Calculated properties

compound & space group & functional & result \\
\hline
Sr2Zn7F18 & P-1 & r2SCAN & Bader volume averaged over Sr sites 17.3 Å^3; Bader volume averaged over Zn sites 8.5 Å^3; Bader volume averaged over F sites 12.9 Å^3 \\
K$_2$DySbTe$_4$ & P2/m & r2SCAN+rVV10 & Bader volume averaged over K sites 22.5 Å^3; Bader volume averaged over Dy sites 18.1 Å^3; Bader volume averaged over Sb sites 25.1 Å^3; Bader volume averaged over Te sites 47.9 Å^3 \\
C20H8Cl2N4O4 & P21/c & r2SCAN+rVV10 & Bader volume averaged over C sites 8.9 Å^3; Bader volume averaged over H sites 5.4 Å^3; Bader volume averaged over O sites 17.6 Å^3; Bader volume averaged over N sites 13.6 Å^3; Bader volume averaged over Cl sites 27.8 Å^3 \\
Fe$_6$CoPt$_5$ & Immm & r2SCAN & Bader volume averaged over Fe sites 10.2 Å^3; Bader volume averaged over Co sites 11.7 Å^3; Bader volume averaged over Pt sites 18.0 Å^3 \\
vanadyl trifluoride & P2$_1$2$_1$2$_1$ & r2SCAN+rVV10 & Bader volume averaged over V sites 6.3 Å^3; Bader volume averaged over O sites 13.2 Å^3; Bader volume averaged over F sites 12.9 Å^3 \\
LaScF6 & Fm-3m & r2SCAN & Bader volume averaged over La sites 19.7 Å^3; Bader volume averaged over Sc sites 8.2 Å^3; Bader volume averaged over F sites 17.9 Å^3 \\
Sr(NO$_2$)$_2$·H$_2$O & P2$_1$ & r2SCAN & Bader volume averaged over Sr sites 16.7 Å^3; Bader volume averaged over N sites 11.2 Å^3; Bader volume averaged over H sites 2.0 Å^3; Bader volume averaged over O sites 15.6 Å^3 \\
BaFe$_8$As$_4$ & I4/m & r2SCAN & Bader volume averaged over Ba sites 25.5 Å^3; Bader volume averaged over Fe sites 12.4 Å^3; Bader volume averaged over As sites 22.0 Å^3 \\
BaLaMgSbO$_6$ & F$\bar{4}$3m & r2SCAN & Bader volume averaged over Ba sites 20.3 Å^3; Bader volume averaged over La sites 19.1 Å^3; Bader volume averaged over Mg sites 4.4 Å^3; Bader volume averaged over Sb sites 8.3 Å^3; Bader volume averaged over O sites 13.0 Å^3 \\
Dy$_2$Ru$_3$Ge$_5$ & Ibam & r2SCAN & Bader volume averaged over Dy sites 16.2 Å^3; Bader volume averaged over Ru sites 18.9 Å^3; Bader volume averaged over Ge sites 17.0 Å^3 \\
LaYBiTe & R3m & r2SCAN+rVV10 & Bader volume averaged over La sites 24.8 Å^3; Bader volume averaged over Y sites 17.6 Å^3; Bader volume averaged over Bi sites 44.7 Å^3; Bader volume averaged over Te sites 42.9 Å^3 \\
UCu$_4$Al$_8$ & I4/mmm & r2SCAN & Bader volume averaged over U sites 22.3 Å^3; Bader volume averaged over Cu sites 17.7 Å^3; Bader volume averaged over Al sites 12.9 Å^3 \\